First-principles data

Task: estimate the r2SCAN result for Y4Ga2Te (space group I-42d, tetragonal).
Answer: shear modulus 35.1 GPa, Young's modulus 88.3 GPa, Poisson ratio 0.26, density 5.61 g/cm³, hydrostatic bulk modulus 60.5 GPa and universal anisotropy index 0.46

Q: What does r2SCAN give for YSc4Ni5 (space group P4/mmm)?
A: The shear modulus is 47.0 GPa, the Young's modulus is 124 GPa, the Poisson ratio is 0.31, the density is 5.75 g/cm³, the hydrostatic bulk modulus is 110 GPa and the universal anisotropy index is 0.06.